Simulation summary

When the reaction Al(CH3)2(Cp)* → Al(CH3)(Cp)* + CH3* on Al-terminated RuAl(100) is calculated with rev-vdW-DF2 (remark: this method missed its lab check), the activation barrier from the adsorbed reactant is 0.76 eV and the energy of the transition state relative to the gas-phase reactant is -0.86 eV.
When the surface reaction HfNBr(ads) → HfN(ads) + Br(ads) on HfN(100) with mixed Hf/N termination is calculated with RPBE//rev-vdW-DF2 (remark: the program warned about an electronic state), the activation barrier from the adsorbed reactant is 0.52 eV.
We ran r2SCAN+rVV10//rev-vdW-DF2 on the reaction cyclo[C(C(CH2)2)CH(O)CHC(CH2)CHCH]* → cyclo[C(C(CH2)2)CH(O)CHC(CH)CHCH]* + H* on Ru(0001) (remark: the same calculation in rev-vdW-DF2 missed its lab check) and found that its activation barrier from the adsorbed reactant is 1.00 eV.
When splitting of chemisorbed SiICH2CHCH2 into adsorbed SiCH2CHCH2 and an iodine adatom on Si-terminated CoSi2(111) is calculated with rev-vdW-DF2 (remark: this method missed its lab check), the activation barrier from the adsorbed reactant is 0.41 eV.
When the dissociation step cyclo[CH(O)CHCHCHCHCH]_ads → C6H6_ads + O_ads on the Ir(111) slab is calculated with RPBE//rev-vdW-DF2, the activation barrier from the adsorbed reactant is 1.35 eV.
When the reaction Mo((CH3)3CN)2(N(CH3)2)2* → Mo((CH3)3CN)(N(CH3)2)2* + (CH3)3CN* on Mo(110) is calculated with rev-vdW-DF2 (remark: this method missed its lab check), the activation barrier from the adsorbed reactant is 0.46 eV and the energy of the transition state relative to the gas-phase reactant is -4.22 eV.
We ran optB88-vdW//rev-vdW-DF2 on the reaction SiH* → H* + Si* on Si-terminated hexagonal MoSi2(10-11) (remark: the same calculation in rev-vdW-DF2 missed its lab check) and found that its activation barrier from the adsorbed reactant is 0.62 eV.
We ran RPBE//rev-vdW-DF2 on the reaction CH3NHCH2* → CH3NHCH* + H* on Si-terminated MnP-type RhSi(011) (axes b < a < c) and found that its activation barrier from the adsorbed reactant is 0.67 eV.
When the reaction Ti(CH3CH(CH3)O)* → Ti(CH3C(CH3)O)* + H* on Al-terminated γ-TiAl(110) is calculated with r2SCAN+rVV10//rev-vdW-DF2 (remark: the same calculation in rev-vdW-DF2 missed its lab check; the energy of spin polarization is rev-vdW-DF2's; the barrier may be too low, as DFT didn't follow the whole path; the slab's lower magnetic state isn't used), the activation barrier from the adsorbed reactant is 0.75 eV.
We ran rev-vdW-DF2 on the reaction SiF* → F* + Si* on Si-terminated C49-TiSi2(021) (axes a < c < b) (remark: this method missed its lab check; the surface itself rearranges) and found that its activation barrier from the adsorbed reactant is 1.16 eV.
When SiCl3F(a) → SiCl2F(a) + Cl(a) on NiSi(111)-Ni/Si is calculated with optB88-vdW//rev-vdW-DF2 (remark: the same calculation in rev-vdW-DF2 missed its lab check), the activation barrier from the adsorbed reactant is 0.59 eV and the energy of the transition state relative to the gas-phase reactant is 0.09 eV.
We ran r2SCAN+rVV10//rev-vdW-DF2 on CH3O(a) → HCHO(a) + H(a) on RhAl(110)-Al/Rh (remark: the same calculation in rev-vdW-DF2 missed its lab check) and found that its activation barrier from the adsorbed reactant is 0.94 eV.
When SiH2F(a) → SiHF(a) + H(a) on CoSi(100)-Co/Si is calculated with RPBE//rev-vdW-DF2 (remark: the top lies below the separated reactants or products), the activation barrier from the adsorbed reactant is 0.26 eV.
We ran rev-vdW-DF2 on the reaction Al(CH3CH(CH2)CH3)(hfac)* → Al(hfac)* + CH3CH(CH2)CH3* on Al-terminated θ-CuAl2(001) (hfac: hexafluoroacetylacetonate) (remark: this method missed its lab check) and found that its activation barrier from the adsorbed reactant is 1.22 eV.
We ran rev-vdW-DF2 on the reaction cyclo[CH(CH2CH3)CH2CH2CH2CH2]* → cyclo[C(CH2CH3)CH2CH2CH2CH2]* + H* on Rh(111) (remark: this method missed its lab check) and found that its activation barrier from the adsorbed reactant is 0.86 eV and its energy of the transition state relative to the gas-phase reactant is -0.02 eV.
When the reaction Mo((CH3)3CN)N* → Mo((CH3)3CN)* + N* on Mo/N-terminated β-Mo2N(001) is calculated with RPBE//rev-vdW-DF2 (remark: the program warned about an electronic state), the activation barrier from the adsorbed reactant is 1.16 eV.